cubic gallium(III) arsenide in #216, lithium interstitial at a coherent twin boundary (CTB) lying on (111), rotation-related twin domains, q = +1, E − E<sub>bulk</sub>, with E<sub>bulk</sub> at its most stable bulk site on the polar boundary's lower-energy side
functional: r2SCAN (VASP)
remark: not checked against measurements; uncertain by about 0.005 eV from the potential step across the fault
E<sub>site</sub> at d = 0.0 Å from the fault center (neighbors: 3 As, 3 Ga): -0.014 eV
relative defect energy ΔE at a site with 1 arsenic and 1 gallium neighbours, 0.1 Å from the fault mid-plane on the cation-face side: 0.485 eV
relative defect energy ΔE at a site with 3 arsenic and 3 gallium neighbours, 1.7 Å from the fault mid-plane on the anion-face side: 0.516 eV
relative defect energy ΔE at a site with 4 gallium and 6 arsenic neighbours, 2.9 Å from the fault mid-plane on the cation-face side: 0.121 eV
site energy at 2.9 Å from the fault center toward the anion face, next to 4 As: -0.014 eV
relative defect energy ΔE at a site with 4 gallium and 6 arsenic neighbours, 3.7 Å from the fault mid-plane on the anion-face side: 0.129 eV

cubic copper in #225, foreign Sb atom on the (100) crystal face, (9 -1 1) vicinal without reconstruction, 11.4 Å wide terraces separated by steps running along [011], Sb–Sb spacing 7.6 Å parallel to the steps, with respect to Sb replacing an outermost-layer Cu atom midway between steps
functional: PBEsol
remark: not checked against measurements
site energy E<sub>site</sub> of an impurity substituting for a host Cu atom in the step-edge row: -0.21 eV
substitutional site energy at a surface-layer Cu position at the step bottom: 0.57 eV
energy of the adatom site at the step, with the extra Cu atom at its bulk chemical potential: 0.01 eV
site energy as a terrace adatom (extra Cu atom referenced to the bulk): 0.32 eV

cubic boron monophosphide in #216, lithium interstitial at a coherent twin boundary (CTB) lying on (111), rotation-related twin domains, q = +1, E − E<sub>bulk</sub>, with E<sub>bulk</sub> at its most stable bulk site on the polar boundary's lower-energy side
functional: HSE06 on r2SCAN geometries (VASP)
remark: not checked against measurements; uncertain by about 0.005 eV from the potential step across the fault
relative defect energy ΔE at a site with 3 boron and 3 phosphorus neighbours, 0.1 Å from the fault mid-plane on the anion-face side: 0.014 eV

C in Fd-3m, V on C's site at the intrinsic stacking fault on (111), charge +1, relative to its site in the bulk
functional: HSE06 on r2SCAN geometries (VASP)
remark: not checked against measurements; a lower structure may be missing
relative energy of the site with local hexagonal stacking at a distance of 0.3 Å from the middle of the fault: -0.465 eV
relative energy of the site with local hexagonal stacking at a distance of 1.8 Å from the middle of the fault: 0.182 eV

cubic scandium trialuminide in #221, Al substituting for Sc at the (111) antiphase boundary, with a 1/2[1-10] translation across the fault, measured from the value at its bulk site
functional: PBEsol on rescaled r2SCAN geometries (VASP)
remark: not checked against measurements; the reference site may not be converged
E<sub>site</sub> at d = 1.2 Å from the fault center (neighbors: 11 Al, 1 Sc): -0.735 eV
E<sub>site</sub> at d = 3.5 Å from the fault center (next to 12 Al): -0.170 eV

cubic germanium in #227, chromium interstitial at a coherent twin boundary (CTB) lying on (111), +1 charge state, referenced to its preferred site in the bulk
functional: PBEsol on rescaled r2SCAN geometries (VASP)
remark: not checked against measurements
E<sub>site</sub> at d = 0.0 Å from the fault center (next to 6 Ge): -0.004 eV

cubic gallium(III) phosphide in #216, copper interstitial at a coherent twin boundary (CTB) lying on (111), rotation-related twin domains, q = +1, E − E<sub>bulk</sub>, with E<sub>bulk</sub> at its most stable bulk site on the polar boundary's lower-energy side
functional: PBEsol on rescaled r2SCAN geometries (VASP)
remark: not checked against measurements; uncertain by about 0.005 eV from the potential step across the fault
site energy at 2.8 Å from the fault center toward the anion face, next to 4 P: -0.019 eV

cubic aluminium nitride in #216, Sb_N at the (111) intrinsic stacking fault, charge state 0, relative to its bulk site
functional: r2SCAN (VASP)
remark: not checked against measurements
segregation energy E<sub>seg</sub> (negative if favourable) in locally hexagonal stacking, 0.3 Å from the fault centre on the anion-face side: 0.352 eV
site energy at 2.2 Å from the fault center toward the cation face (hexagonal stacking): 0.112 eV
site energy at 2.8 Å from the fault center toward the anion face (cubic stacking): 0.107 eV
site energy at 4.7 Å from the fault center toward the cation face (cubic stacking): -0.142 eV
site energy at 12.3 Å from the fault center toward the cation face (cubic stacking): 0.009 eV

hexagonal cadmium(II) selenide in #186, Na_Cd at the (0001) I2 stacking fault, charge state -1, relative to its bulk site on the lower-energy side of the polar fault
functional: r2SCAN (VASP)
remark: not checked against measurements; uncertain by about 0.01 eV from the potential step across the fault
site energy at 0.4 Å from the fault center toward the cation face (cubic stacking): 0.034 eV
site energy at 3.1 Å from the fault center toward the anion face (cubic stacking): 0.054 eV
site energy at 4.0 Å from the fault center toward the cation face (hexagonal stacking): 0.006 eV
site energy at 11.1 Å from the fault center toward the cation face (hexagonal stacking): 0.001 eV

cubic metallic rhodium in #225, foreign Sn atom on the (111) crystal face, unreconstructed vicinal (332) surface, close-packed B-type steps (triangular microfacet), terrace width 12.3 Å, one Sn per 8.0 Å of step length, relative to Sn substituting for a surface Rh atom at the terrace center
functional: r2SCAN+rVV10 on rescaled PBEsol geometries
remark: not checked against measurements; run without spin, though the metal is nearly magnetic
site energy E<sub>site</sub> of an impurity substituting for a host Rh atom in the step-edge row: -0.39 eV
substitutional site energy at a surface-layer Rh position at the step bottom: 0.88 eV
energy of the adatom site at the step, with the extra Rh atom at its bulk chemical potential: -0.13 eV
site energy as a terrace adatom (extra Rh atom referenced to the bulk): 0.64 eV

hexagonal ruthenium metal in #194, foreign Mn atom on the (0001) crystal face, non-reconstructed (01-19) stepped surface, terraces of average width 10.5 Å bounded alternately by A and B steps, for the densely packed B step with triangular microfacets, Mn line density 1/(8.1 Å) along the step, taking Mn substituted for Ru in the topmost layer at mid-terrace as zero
functional: r2SCAN+rVV10 on rescaled PBEsol geometries
remark: not checked against measurements; a single point with large forces left, so relaxing it would change the energy; relaxed with another moment than this method's; this functional magnetizes the slab
site energy E<sub>site</sub> of an impurity substituting for a host Ru atom in the step-edge row: -0.19 eV
substitutional site energy at a surface-layer Ru position at the step bottom: 0.47 eV
energy of the adatom site at the step, with the extra Ru atom at its bulk chemical potential: 0.09 eV
site energy as a terrace adatom (extra Ru atom referenced to the bulk): 0.66 eV

cubic carborundum in #216, S_Si at the (111) intrinsic stacking fault, charge state 0, relative to its bulk site
functional: r2SCAN (VASP)
remark: not checked against measurements; a lower structure may be missing
site energy at 0.3 Å from the fault center toward the cation face (hexagonal stacking): 0.060 eV
segregation energy E<sub>seg</sub> (negative if favourable) in locally hexagonal stacking, 2.2 Å from the fault centre on the anion-face side: 0.123 eV
site energy at 2.8 Å from the fault center toward the cation face (cubic stacking): 0.087 eV
site energy at 4.7 Å from the fault center toward the anion face (cubic stacking): 0.028 eV
site energy at 12.3 Å from the fault center toward the anion face (cubic stacking): 0.001 eV